gamma-bismuth tungstate; r²SCAN; stiffness matrix element C44 56.4 GPa; stiffness matrix element C55 39.0 GPa; stiffness matrix element C66 70.4 GPa
SrCuPS4 [I-4]; r2SCAN+rVV10 and r2SCAN; stiffness matrix element C16 -4.0 GPa
monoclinic RuLaCa2O6 [Pc]; r2SCAN and HSE06; stiffness matrix element C46 6.0 GPa
GeTe2 [I-42d]; r2SCAN+rVV10 and r2SCAN; stiffness matrix element C11 32.6 GPa; stiffness matrix element C12 0.6 GPa; stiffness matrix element C13 22.0 GPa; stiffness matrix element C33 33.8 GPa; stiffness matrix element C44 22.7 GPa; stiffness matrix element C66 9.2 GPa
orthorhombic NH6VP2O6 [Cmc2_1]; r2SCAN+U+rVV10 and HSE06; stiffness matrix element C11 196 GPa; stiffness matrix element C12 60.0 GPa; stiffness matrix element C13 28.6 GPa; stiffness matrix element C22 160 GPa; stiffness matrix element C23 28.6 GPa; stiffness matrix element C33 45.0 GPa
Y3NiAlS7 [P63]; r2SCAN and HSE06; stiffness matrix element C11 116 GPa; stiffness matrix element C12 36.0 GPa; stiffness matrix element C13 47.7 GPa; stiffness matrix element C33 116 GPa; stiffness matrix element C44 40.6 GPa
monoclinic Al3FeSr2O8 [P2_1]; r2SCAN+U and HSE06; stiffness matrix element C11 152 GPa; stiffness matrix element C12 68.9 GPa; stiffness matrix element C13 51.5 GPa; stiffness matrix element C22 122 GPa; stiffness matrix element C23 36.4 GPa; stiffness matrix element C33 120 GPa
monoclinic rubidium zinc phosphate [P2_1]; r²SCAN; stiffness matrix element C11 69.5 GPa; stiffness matrix element C12 30.6 GPa; stiffness matrix element C13 28.5 GPa; stiffness matrix element C22 93.0 GPa; stiffness matrix element C23 33.2 GPa; stiffness matrix element C33 45.8 GPa
CaAg2GeS4 [I222]; r²SCAN; stiffness matrix element C11 104 GPa; stiffness matrix element C12 32.8 GPa; stiffness matrix element C13 44.7 GPa; stiffness matrix element C22 68.3 GPa; stiffness matrix element C23 28.4 GPa; stiffness matrix element C33 41.2 GPa
orthorhombic CdGeAsP [I2_12_12_1]; r²SCAN; stiffness matrix element C11 99.4 GPa; stiffness matrix element C12 50.1 GPa; stiffness matrix element C13 53.1 GPa; stiffness matrix element C22 104 GPa; stiffness matrix element C23 53.5 GPa; stiffness matrix element C33 90.7 GPa
orthorhombic VSrTlO4 [P2_12_12_1]; r²SCAN; stiffness matrix element C11 110 GPa; stiffness matrix element C12 37.3 GPa; stiffness matrix element C13 46.6 GPa; stiffness matrix element C22 118 GPa; stiffness matrix element C23 37.2 GPa; stiffness matrix element C33 112 GPa
monoclinic WO5Te [Cc]; r²SCAN; stiffness matrix element C44 46.2 GPa; stiffness matrix element C55 38.4 GPa; stiffness matrix element C66 23.8 GPa; stiffness matrix element C15 -1.5 GPa; stiffness matrix element C25 -10.2 GPa; stiffness matrix element C35 -11.0 GPa
cubic Zn4OS3 [P-43m]; r²SCAN; stiffness matrix element C11 121 GPa; stiffness matrix element C12 76.5 GPa; stiffness matrix element C44 50.7 GPa
Cu2FeSiS4 [Pmn21]; r2SCAN and HSE06; stiffness matrix element C11 137 GPa; stiffness matrix element C12 62.3 GPa; stiffness matrix element C13 53.5 GPa; stiffness matrix element C22 130 GPa; stiffness matrix element C23 54.0 GPa; stiffness matrix element C33 164 GPa
orthorhombic MgY2S4 [Cmc2_1]; r²SCAN; stiffness matrix element C11 162 GPa; stiffness matrix element C12 40.8 GPa; stiffness matrix element C13 40.8 GPa; stiffness matrix element C22 117 GPa; stiffness matrix element C23 55.8 GPa; stiffness matrix element C33 127 GPa
half-Heusler TiIrAs [F-43m]; r²SCAN; stiffness matrix element C11 255 GPa; stiffness matrix element C12 150 GPa; stiffness matrix element C44 84.7 GPa